Computed values

Q: What does HSE give for CuAu-ordered Ga2SbAs?
A: The theoretical direct gap E_g^dir is 0.66 eV.
When GaAs0.5Sb0.5 (alloy, F-43m) is measured, the band gap is 0.81 eV.

Q: What does r2SCAN+rVV10 give for Br1 Cu2 I1 (I-42d, no. 122)?
A: The theoretical direct gap E_g^dir is 1.28 eV.

Q: What does HSE give for Mg9Sb2PN3 (P4/mmm)?
A: The theoretical direct gap E_g^dir is 1.77 eV.

Q: What does HSE give for Be1 Lu2 O4 (Pnma, no. 62)?
A: The theoretical direct gap E_g^dir is 5.46 eV and the theoretical E_g (with SOC) is 5.43 eV.

Q: What does HSE give for Bi2 Ge3 O9 (P63/m, no. 176)?
A: The theoretical direct gap E_g^dir is 4.48 eV.

Q: What does HSE give for Hf3IrPtCuInSnSb (P3m1)?
A: The theoretical direct gap E_g^dir is 1.46 eV and the theoretical E_g (with SOC) is 0.89 eV.

Q: What does r2SCAN+rVV10 give for Cu1 In1 Mg2 Se4 (Cm, no. 8)?
A: The theoretical direct gap E_g^dir is 0.25 eV.

Q: What does HSE give for double perovskite La2ZnRhO6?
A: The theoretical direct gap E_g^dir is 1.57 eV.